Computed values

formula  symmetry  functional  specific heat c<sub>v</sub> at 298 K [J/g·K]
CaO<sub>5</sub>V<sub>2</sub>  Pmmn  r²SCAN+U  0.660
B<sub>2</sub>Ba<sub>2</sub>O<sub>5</sub>  P2<sub>1</sub>/c  r2SCAN meta-GGA  0.404
AlInSe<sub>3</sub>TeZn  P1  r²SCAN+rVV10  0.287
Ca<sub>2</sub>HN  Fd-3m  r2SCAN meta-GGA  0.792
BeIn<sub>2</sub>S<sub>4</sub>  I-42m  r2SCAN meta-GGA  0.411
YBiOS2  P4/nmm  r²SCAN+rVV10  0.295
Al2Si2O5(OH)4  Cc  r²SCAN+rVV10  0.921
MgMnSe<sub>2</sub>  R3m  r²SCAN+rVV10  0.392
monazite-type CaO<sub>4</sub>Se  -  r2SCAN meta-GGA  0.603
Ga<sub>2</sub>O<sub>5</sub>P  P-1  r2SCAN meta-GGA  0.539
Cl<sub>3</sub>H<sub>3</sub>NSc  P-1  r²SCAN+rVV10  0.784
K<sub>3</sub>P<sub>11</sub>  Pbcn  r²SCAN+rVV10  0.661
matlockite (ClFPb)  -  r2SCAN meta-GGA  0.273
Tl<sub>2</sub>MnF<sub>5</sub>·H<sub>2</sub>O  Cmcm  r²SCAN+U+rVV10  0.367
AgBiOF2  Cmcm  r2SCAN meta-GGA  0.303
BiCa<sub>2</sub>InO<sub>6</sub>  P2<sub>1</sub>/c  r2SCAN meta-GGA  0.407